Simulation summary

We ran ωB97M(2)//PBE0-D3(BJ) on the gas-phase reaction BiMe2(OSiMe3) → BiMe2 + OSiMe3 (remark: not checked against measurements) and found that its BDE_298 is 330.8 kJ/mol.
When germanium impurity diffusion along the Σ7 [-111](321) STGB of FCC gold is calculated with DFT (r2SCAN) (remark: this method missed its lab check), the Q = E_f + Em along [-111] (E_f = 0 if no defect must form) is 0.70 eV and the Q = E_f + Em along [1-45] (E_f = 0 if no defect must form) is 0.70 eV.
We ran PBE0-D3(BJ) on the gas-phase reaction Cu(hfac)(thf) → Cu(hfac) + THF (hfac: hexafluoroacetylacetonato, thf: tetrahydrofuran) (remark: this method missed its lab check) and found that its BDE_298 is 102.3 kJ/mol and its entropy of reaction at 298 K and 1 bar is 154 J/(mol K).
We ran r²SCAN+rVV10//rev-vdW-DF2 on NH2NH adsorbed on Rh(211) precovered with 9.4 NH per nm² (1.07 nm² cell) (remark: the same calculation in rev-vdW-DF2 missed its lab check on clean surfaces; the slab's lower magnetic state isn't used) and found that its formation energy w.r.t. NH3(g) + H2(g) is 1.35 eV and its change in adsorbate binding energy from the clean surface (positive = weakened, negative = strengthened) is 1.05 eV.
When wurtzite Al0.75Sc0.25N with Ca on 4.17% of the cation sites and Hf on 4.17% of the cation sites (stress-free, one quasi-random Al32Sc12Hf2Ca2N48 cell) is calculated with DFT (r2SCAN), the open-circuit longitudinal sound velocity along the c axis is 8.56 km/s.
When an O atom (bonded to 3 Zn; 2.98 Å from the defect) at an O vacancy (charge +2; the missing O was bonded to 4 Zn; nearest metals Zn at 2.1 Å, Zn at 2.3 Å, Zn at 2.3 Å, Zn at 2.4 Å and Zn at 2.9 Å) in amorphous Ga-Zn mixed oxide with a molar Ga-to-Zn ratio of 1:5 is calculated with LAK on r²SCAN geometries (remark: such values missed their lab check; a learned potential made the glass), the ¹⁷O NMR quadrupolar coupling parameter C_Q is 5.01 MHz.
We ran r²SCAN+rVV10 on a Hf atom (in C10H9ClHf; bonded to 10 C and Cl, and to 3 W of the surface) of reacted HfCp2Cl2 (split into C10H9ClHf (on W), H (on W) and Cl (on W)) on bare W(110) (coverage 0.88 per nm²) (remark: other products may be lower) and found that its shortest Hf-C bond distance is 2.41 angstrom, its longest Hf-C bond distance is 2.56 angstrom, its Hf–Cl bond length is 2.62 angstrom, its shortest Hf–W_surf bond distance is 2.98 angstrom, its longest Hf–W bond length to the surface is 3.32 angstrom and its height z (z = 0 at the top heavy atom of the adsorbate-free surface) is 2.6 angstrom.
We ran r²SCAN-D4/SMD//B3LYP-D4 on the aqueous cleavage of the Si-Cl bond of SiCl3-Cl by HF2⁻ (3 further explicit waters, etchant at 1 mol/L, an alternative to the lowest path found, associative path) (remark: this method missed its lab check) and found that its Gibbs free energy barrier at 25 °C (largest rise from the reactants or any preceding minimum) is 52.0 kJ/mol.
We ran harmonic transition-state theory on optB88-vdW//rev-vdW-DF2 on *SiCl3N(CH3)2 → *N(CH3)2 + *SiCl3 on the Si-terminated (10-12) facet of TaSi2 (remark: the same calculation in rev-vdW-DF2 missed its lab check on barriers) and found that its log10 of the forward rate coefficient in s⁻¹ at 200 °C is -0.8, its log10 of the forward rate coefficient in s⁻¹ at 300 °C is 1.5, its log10 of the forward rate coefficient in s⁻¹ at 400 °C is 3.1, its log10 of the backward rate constant in site⁻¹ s⁻¹ at 300 °C and unit coverages is -4.7 and its log10 of the reactive sticking coefficient at 300 °C is -9.3.
We ran LAK on CuS2 [Pnnm] (r2SCAN structure, axes c < a < b) and found that its specific Sharvin conductance, (001) plane is 0.578 ×10¹⁵ S/m², its specific Sharvin conductance, (100) plane is 0.711 ×10¹⁵ S/m², its specific Sharvin conductance, (010) plane is 0.493 ×10¹⁵ S/m², its specific Sharvin conductance, (110) plane is 0.663 ×10¹⁵ S/m², its specific Sharvin conductance, (101) plane is 0.609 ×10¹⁵ S/m² and its specific Sharvin conductance, (011) plane is 0.578 ×10¹⁵ S/m².
We ran r²SCAN molecular dynamics on the Si primary knock-on atom (PKA) in Si [Fd-3m] (bonded to 4 Si, 144-atom cell at 0 K, kicked along [1 0.28 0.54], 26° from pointing at a bonded neighbour, on a line that passes 1.0 Å from the Si atom 2.1 Å ahead, one trajectory after a recoil of 20.6 eV) and found that its PKA kinetic energy at t = 36.37 fs is 3.53 eV, its PKA kinetic energy at t = 56.44 fs is 0.13 eV and its PKA kinetic energy at t = 83.03 fs is 0.16 eV.
We ran PBEsol at r²SCAN's lattice on the complex formed by Si-site C and Si-site C in β-Si3N4 (charge +1, Cs symmetry) and found that its ⟨d(C–N)⟩ (3 neighbors, defect C with the smaller minimum C–N distance) is 1.393 angstrom and its interatomic distance r(C–N) for the 4th shortest bond at the defect is 1.447 angstrom.
We ran rev-vdW-DF2//r²SCAN+rVV10 on the reaction MoO2Cl2 → MoO2Cl* + Cl* at a full inhibitor layer of (dimethylamino)trimethylsilane (bound by SiMe3(NMe2) + H* → SiC3H9* + C2H7N; 3.4 per nm²), less one molecule per cell, on amorphous InGaZnO4 with 6.9 OH per nm² (1.16 nm² cell) (remark: not checked against measurements; one patch of a glass that a learned potential made; the slab has a lower form) and found that its final-state energy with products adsorbed, relative to reactants at infinite separation is -1.46 eV.
When the ligand transfer F* + SiHCl(CH3)2 → Cl* + SiHF(CH3)2, which hands Cl to a top Al atom (originally bonded to 6 F) on α-AlF3(01-12), six-coordinated site (1.92 nm² cell) is calculated with RPBE//r²SCAN+rVV10 (remark: r2SCAN+rVV10 missed its lab check on barriers; a lower path may exist; the barrier may be largely the molecule's release from another site; the saddle may be that of another motion), the intrinsic activation energy (relative to the adsorbed reactant) is 0.87 eV, the energy of the transition state relative to the isolated reactants is 0.82 eV, the reverse barrier height referenced to the adsorbed products is 1.20 eV and the max_(i<j) (Ej − Ei) along the reaction path, including desorption is 0.87 eV.
When an O atom (bonded to 1 In and 2 Ga; 2.79 Å from the defect) at an O vacancy (charge 0; the missing O was bonded to 2 Ga and 1 Zn; nearest metals Ga at 1.5 Å, Ga at 1.8 Å, Ga at 3.2 Å, Zn at 3.3 Å and Zn at 3.4 Å) in amorphous In-Ga-Zn-O (In:Ga:Zn = 1:1:2) is calculated with DFT (r2SCAN) (remark: such values missed their lab check; a learned potential made the glass; includes a lasting rearrangement of the glass), the ¹⁷O NMR quadrupolar coupling parameter C_Q is 6.08 MHz and the ηQ is 0.16.
We ran r²SCAN ΔSCF on r²SCAN+rVV10 geometries on an O atom (bonded to Ru; accepting an H bond from O; one of 2 alike) of intact adsorbed RuO4 on hydroxylated m-ZrO2(-111) slab with 4.5 bridge-bonded OH per nm² of surface (coverage 0.75 per nm²) (remark: its lab check passed, but had no case like this; a bond of the surface opens; less sure, as electrons probably drifted into a level that the hole pulls down) and found that its O 1s binding energy (referenced to the vacuum level of the adsorbate-free surface, calibrated to one measured line) is 535.72 eV, its O 1s BE shift from the substrate signal is 1.06 eV and its ΔBE_final(O 1s) vs. substrate peak is -1.12 eV.